Simulation summary

| Crystal | Symmetry | Theory | Reflectivity for light of wavelength 450 nm [%] | Reflectivity for light of wavelength 550 nm [%] | Reflectivity for light of wavelength 633 nm [%] | Reflectivity for light of wavelength 650 nm [%] |
|---|---|---|---|---|---|---|
| Ru2PdGa4 | I4/mmm | r2SCAN meta-GGA | 38 | 41 | 48 | 50 |
| Hf2PS | R3m | r2SCAN meta-GGA | 43 | 63 | 63 | 63 |
| Yb3Cu6Sn5 | Immm | r2SCAN meta-GGA | 50 | 54 | 55 | 55 |
| Ca4Ag2O | I4/mmm | r2SCAN meta-GGA | 24 | 65 | 64 | 65 |
| YSc2MgIn4 | R-3m | r2SCAN meta-GGA | 58 | 58 | 58 | 58 |
| Gd2CI | P63/mmc | r2SCAN meta-GGA | 32 | 24 | 24 | 24 |
| V2CoIr | P4/mmm | r2SCAN meta-GGA | 64 | 65 | 66 | 66 |
| Sc5In2Si2 | Cmce | r2SCAN meta-GGA | 46 | 48 | 52 | 52 |
| NbCuGeSi | P4/nmm | r2SCAN meta-GGA | 53 | 56 | 56 | 56 |
| VBeH | Cmcm | r2SCAN meta-GGA | 51 | 54 | 58 | 59 |
| Ca2GaGe3 | Cm | r2SCAN meta-GGA | 55 | 52 | 54 | 55 |
| Sc2Ni2Ga3 | C2/m | r2SCAN meta-GGA | 46 | 50 | 48 | 50 |
| Mn2Zn | I4/mmm | r2SCAN meta-GGA | 46 | 54 | 54 | 55 |
| SrPb2PtO6 | P21/c | r2SCAN meta-GGA | 22 | 17 | 14 | 15 |
| Mg3Rh2PdSn3 | P-62m | r2SCAN meta-GGA | 41 | 45 | 54 | 56 |
| ZrAu4Al3 | R-3m | r2SCAN meta-GGA | 58 | 60 | 62 | 62 |